Calculated properties

With HSE06 hybrid DFT, we obtain for oxygen vacancy (V_O) close to the interface between amorphous Al$_{2}$O$_{3}$ and amorphous InGaZn$_{4}$O$_{7}$ (z = 4.1 Å into a-Al$_{2}$O$_{3}$ (z = 0 at interface 1), bonding neighbors: 3 Al) (remark: one site in one model) a spin-only total magnetic moment of the supercell, charge state +1 of 1 Bohr magnetons, a R$_{min}$(Al-Al) across the vacancy (charge +1) of 3.04 angstrom and a highest Hirshfeld atomic spin density, on Al, q = +1 of 0.40 Bohr magnetons.
With ωB97X-D3(BJ), we obtain for the product complex (PC) for the ligand exchange AlF$_{3}$(g) + TiCl$_{4}$(g) → AlClF$_{2}$(g) + TiCl$_{3}$F(g) (calculated as a singlet) an Al–F distance (bond broken in the reaction) of 1.79 angstrom, a Mayer bond order of the Al–F bond broken in the reaction of 0.63, a Ti–Cl distance (bond broken in the reaction) of 4.37 angstrom, a Mayer bond order of the Ti–Cl bond broken in the reaction of 0.00, a separation of the aluminum and chlorine atoms between which the reaction forms a bond of 2.07 angstrom and a Mayer bond order of the new Al–Cl bond made by the reaction of 1.24.